DFT results

wurtzite aluminum nitride (P6_3mc), O_N-Ti_Al, charge 0, spin 1, about Cs symmetry, nucleus: Al with 4 N at 1.84 to 1.91 Å, 3.15 Å from the atom with the most spin, mean of 2 alike | HSE06 (remark: the sign means little, as η is near 1) | quadrupole coupling constant CQ(²⁷Al) -3.44 MHz | nuclear quadrupole coupling asymmetry η 0.99
theta-aluminum oxide, Mg_Al-V_Al, charge -1, spin 3/2, on the Al site with 4 O at a mean 1.77 Å and the Al site with 6 O at a mean 1.93 Å, about Cs symmetry, nucleus: Al with 6 O at 1.82 to 1.95 Å, 4.78 Å from the atom with the most spin, mean of 2 alike | HSE06 (remark: the ground state is unsure) | quadrupole coupling constant CQ(²⁷Al) 5.06 MHz | nuclear quadrupole coupling asymmetry η 0.65 | site spin magnetisation (Voronoi-cell integration) -0.007 electrons | l = 0 projected spin population in the atom's PAW sphere -0.004 electrons | p-orbital spin population in the atom's PAW sphere -0.004 electrons | Nd↑ − Nd↓ in the atom's PAW sphere 0.001 electrons